a rearranged form of fluorinated wurtzite ZnO(10-10), with F, after adsorbing 0.7 HF per nm², 1.34 nm² cell by RPBE//r2SCAN+rVV10 (remark: a rebuilt layer, which a real surface needn't reach) -> ΔE_vac vs. the unmodified surface (referenced to the potential deep in the slab) -0.03 eV
zirconium silicate (ZrSiO4) (I41/amd), Ba substitutional on Zr (Ba(Zr)) by DD-RSH-CAM (remark: a further charge may be stable) -> most positive stable charge state 0.00 e, lowest value of q among the stable charge states -2 e
gas-phase ion-pair formation e⁻ + GaCl2(NMe2) → GaCl2⁻ + NMe2⁺ (rearranged) + e⁻ by CCSD(T)//ωB97X-D3(BJ) (remark: not checked against measurements) -> thermodynamic energy threshold E_thr at 0 K 5.97 eV
CuAu-I ordered In0.5Ga0.5As (P-4m2), Be-H pair (Be(Ga)–H(i)), In and Ga in alternate (001) planes (the real alloy is mostly random), charge 0, Cs symmetry by HSE06 at r2SCAN's lattice (remark: the cell may be too small) -> H–As bond length at the defect (64-site supercell, single k-point) 1.529 Å, Be–H bond length at the defect (64-site supercell, single k-point) 1.913 Å
gas-phase dissociative ionization e⁻ + PMe2(SiMe3) → PMe(SiMe3)⁺ (rearranged) + CH3 + 2 e⁻ by PBE0-D3(BJ)//ωB97X-D3(BJ) (remark: not checked against measurements) -> thermodynamic energy threshold E_thr at 0 K 9.92 eV
short-circuited Mo(110)/Pca2_1-Hf0.5Zr0.5O2(001)/Mo(110) heterostructure, 8 cation planes thick, ordered alloy, bcc Mo strained to fit the film, abrupt single-domain model, polarization counted from cubic fluorite, with Ru in place of the metal of the electrode's first plane at its top interface, at the bottom electrode by PBEsol on r2SCAN+rVV10 geometries (remark: the same calculation in r2SCAN+rVV10 missed its lab check; an electrode reconstructed; includes any change in the interface's bonding) -> change in the interfacial barrier EC − EF on ferroelectric switching (P away from minus toward the electrode) 0.20 eV
non-crystalline Ga-Zn oxide of metal composition Ga:Zn = 1:5, Zn atom (bonded to 4 O; 3.84 Å from the defect) at interstitial H (charge +1; as a hydroxyl; nearest metals Zn at 2.3 Å, Zn at 2.4 Å, Zn at 2.4 Å, Ga at 2.6 Å and Zn at 3.1 Å) by r²SCAN (remark: not checked against measurements; a learned potential made the glass; includes a lasting rearrangement of the glass; without the cell's charged background, about 0.2 eV higher per unit of positive charge; with the core hole its sign may differ) -> Zn 1s binding energy shift without final-state effects, relative to the Zn average in the defect-free film -0.36 eV, Zn 1s binding energy shift in the initial-state approximation, relative to the same atom without the defect 0.15 eV
the product complex of the gas-phase ligand exchange Hf(N(CH3)2)4 + Si2H6 → HfH(N(CH3)2)3 + CH3N(CH3)SiH2SiH3, singlet by PW6B95-D3(BJ)//ωB97X-D3(BJ) (remark: not checked against measurements) -> relative enthalpy at 298 K (vs. separated reactants) -10.1 kJ mol⁻¹
Si-N bond breaking in silicon nitride (modeled by the cluster Si(NH2)2(OH)-NH2) by an aqueous F⁻/NH4⁺ etchant, 3 further explicit waters, etchant at 1 mol/L, its parts already together, associative path by B3LYP-D4/C-PCM (remark: this method missed its lab check; ωB97M-V's Si-N barriers are far below those from measured etch rates) -> Gibbs free energy at 25 °C of the upper point relative to the lower point (points taken from the ωB97M-V barrier) 42.7 kJ mol⁻¹
4H-silicon carbide (P63mc), S-vacancy pair (S(C)–V(Si)), 4H polytype, charge 0, spin 1, on the hexagonal site of C and the hexagonal site of Si, about Cs symmetry, nucleus: C with 4 Si at 1.88 to 1.90 Å, 2.95 Å from the atom with the most spin, mean of 2 alike by PBEsol on HSE06 geometries -> ¹³C Fermi contact term a 6.34 MHz, ¹³C anisotropic hyperfine parameter b (A∥ = a + 2b) 2.49 MHz, spin-up minus spin-down electron count in the atom's Voronoi cell 0.045 electrons
the gas-phase oxidative addition Ru(C6H6) + HF → RuH(C6H6)F by transition-state theory with Eckart tunneling on r2SCAN-D4//ωB97X-D3(BJ) (ωB97X-V for some structures) (remark: the same calculation in ωB97M-V missed its lab check on rates; needs a change of spin, so may be far slower; may be far slower at low pressure; a path in another spin may be far faster) -> decadic logarithm of the infinite-pressure rate coefficient in cm³ s⁻¹ molecule⁻¹ for the triplet route at 100 °C -10.5, decadic logarithm of the infinite-pressure rate coefficient in cm³ s⁻¹ molecule⁻¹ for the triplet route at 200 °C -10.6, decadic logarithm of the infinite-pressure rate coefficient in cm³ s⁻¹ molecule⁻¹ for the triplet route at 300 °C -10.6, decadic logarithm of the infinite-pressure rate coefficient in cm³ s⁻¹ molecule⁻¹ for the triplet route at 400 °C -10.6
α-cristobalite SiO2(101) with a single-silanol density of 4.9 nm⁻², reaction Mg-O-H* + InMe3 → Mg-O-InMe2* + CH4 (next cycle's ligand exchange; following O-H* + MgCp2 → O-Mg(C5H5)* + CpH and then O-Mg(C5H5)* + H2O → O-Mg(OH)* + CpH; the grafted Mg is bonded to two O and one OH of the surface), 1.63 nm² cell by r2SCAN+rVV10 (remark: the reference surface relaxed to a lower form; the starting fragment isn't quite the equation's) -> d(In–O) of the new bond in the product 2.18 Å
the aqueous cleavage of the Si-H bond of Si(SiH3)2F-H (a cluster model of silicon) by NH2O⁻, 3 further explicit waters, etchant at 1 mol/L, associative path by DLPNO-CCSD(T)/CBS//B3LYP-D4 plus ωB97M-V/SMD solvation (remark: this method missed its lab check) -> reactant-complex free energy at 25 °C, referenced to the free reactants 27.0 kJ mol⁻¹, G_rel of the 1st intermediate (adduct, T = 25 °C, referenced to separated reactants) -19.9 kJ mol⁻¹, ΔG of TS2 vs. separated reactants (Si–O formation, 25 °C) 28.2 kJ mol⁻¹, second-intermediate free energy referenced to the free reactants (adduct, 25 °C) 7.3 kJ mol⁻¹, TS3 Gibbs energy relative to the reactant asymptote, Si-H rupture with H transfer, 25 °C 46.1 kJ mol⁻¹, Gibbs energy ΔG of the post-reactive complex relative to the reactants at infinite separation (25 °C) -109.5 kJ mol⁻¹
CHCCHCHCHO* + O* -> CHCCHCHCO* + OH* on Pt (111) by rev-vdW-DF2 -> length of the breaking C-H bond in the transition state 1.36 Å, H–O distance in the transition state, forming bond 1.21 Å, modulus of the imaginary harmonic frequency of the transition structure on a rigid slab 1141 cm-1, total net Bader charge of the adsorbed species in the TS geometry -0.58 e, ZPE correction to Ea,fwd -0.17 eV
clean β-Ga2O3(010) surface, C atom (bonded to O and Mo, and to O of the surface) of intact adsorbed Mo(CO)6, coverage 0.73 per nm² by HSE06 ΔSCF on r2SCAN+rVV10 geometries (remark: not checked against measurements; the surface is metastable, as it has a lower form; less sure, as electrons probably drifted into a level that the hole pulls down) -> C 1s XPS chemical shift vs. C bonded to O and Mo in gaseous molybdenum hexacarbonyl 0.44 eV
reaction CH3OH* → CH3* + OH* on Ru(0001) precovered with 1.3 hfac per nm², 1.59 nm² cell, hfac: hexafluoroacetylacetonate by RPBE//rev-vdW-DF2 (remark: the barrier may be too high, as the path starts above the reactants' lowest state) -> activation barrier relative to the adsorbed reactant 2.04 eV, reverse activation barrier from the separately adsorbed products 2.54 eV, transition-state energy referenced to the vapor-phase reactant 1.71 eV
carbon (C) (Fd-3m), B-Si pair (B(C)–Si(C)), charge 0, spin 1/2, about C3v symmetry, nucleus: C with 3 C at 1.52 to 1.53 Å and 1 Si at 1.73 Å, 2.9 Å from the atom with the most spin, mean of 3 alike by HSE06 -> ¹³C hyperfine A-tensor eigenvalue closest to zero 2.74 MHz, A(¹³C) principal value (second largest in magnitude) 2.77 MHz, principal ¹³C hyperfine coupling constant of largest magnitude 13.1 MHz, core polarisation term of the ¹³C isotropic HFCC -2.98 MHz
initially clean Cu(111) with 6.1 O atoms added per nm², recoil ejection of Cu from the surface, kick along the outward normal to the Cu atom, which has 9 Cu-Cu and 1 Cu-O bonds to the surface and lies 1.13 Å below the highest atom, 0.66 nm² cell at 0 K by r²SCAN -> pre-kick average length of its Cu-Cu surface bonds 2.53 Å, pre-kick Cu-O surface-attachment bond length 1.87 Å, pre-recoil Bader charge QB of the Cu that receives the kick 0.29 e, average net atomic charge (Bader) per Cu atom bonded to it before the recoil is applied 0.20 e, average net atomic charge (Bader) per O atom bonded to it before the recoil is applied -0.93 e
H3PO4-induced splitting of Si(OH)F2-OSiH3 (SiO2 model cluster) at its Si–O bond with H3O⁺ as co-reactant under aqueous conditions, 3 further explicit waters, etchant at 1 mol/L, its parts already together, associative path by ωB97M-V/SMD//B3LYP-D4 (remark: this method missed its lab check) -> relative electronic energy of TS1 (Si–O bond forming, separated reactants = 0) -36.1 kJ mol⁻¹, TS2 electronic energy (H transfer, vs. free reactants) -17.6 kJ mol⁻¹, relative electronic energy of the second intermediate (adduct, separated reactants set to zero) -19.7 kJ mol⁻¹, electronic energy of TS3 (Si-O bond cleavage) relative to the separated reactants -13.4 kJ mol⁻¹
HCOOH adsorbed on Ir(111) precovered with 7.8 Cl per nm², 1.03 nm² cell by rev-vdW-DF2 (remark: this method missed its lab check on clean surfaces; the search may have missed a lower arrangement of the layer) -> E_ads (negative if bound) -0.29 eV
Mg-Hf co-doped wurtzite AlN with 16.7% Mg and 16.7% Hf on the cation sites, (0001) film at -1% biaxial strain, one quasi-random Al32Mg8Hf8N48 cell, uniform polarization reversal through the layered hexagonal structure by HSE06 on r2SCAN+rVV10 geometries -> theoretical band gap (at the transition state) 1.94 eV
clean Pd(111), surface Pd atom (bonded to 9 Pd, and to Si of the adsorbate; 0.1 Å above the adsorbate-free surface's top heavy atom) beside reacted SiHMe3 (split into C3H9Si (on Pd) and H (on Pd)), coverage 0.95 per nm² by PBEsol ΔSCF on r2SCAN+rVV10 geometries (remark: its lab check passed, but had no case like this; other products may be lower) -> binding energy of the Pd 3d5/2 photoemission line (zero at the Fermi level, calibrated using one measured line) 335.76 eV, Pd 3d5/2 binding energy shift relative to the substrate peak 0.68 eV
Zn at the coincidence interface of Mo(110) with bcc Ta(110), one solute atom per 0.63 nm², matched at 9:8 surface cells, rotated by 19.5°, Ta strained by 1.1% and 1.1% by r²SCAN (remark: not checked against measurements; an idealized interface, with no sites tried inside the Ta; an atom of the conductor has entered the other material) -> minimum segregation energy over all sites, relative to a substitutional site in bulk Mo (negative if bound) -0.38 eV
gallium nitride (GaN), vacancy-F pair (V(Ga)–F(i)), net spin 0 μB at charge -2 and 1 μB at charge -3 by HISS (remark: a lower electronic state was found; one charge is never the lowest (negative U); one vibration describes it poorly; such barriers missed their lab check, and real ones can be far lower) -> classical barrier to electron trapping by the defect in charge state -2, from configuration-coordinate curves 0.92 eV, classical barrier for hole capture at charge state -3 (configuration-coordinate diagram) 0.04 eV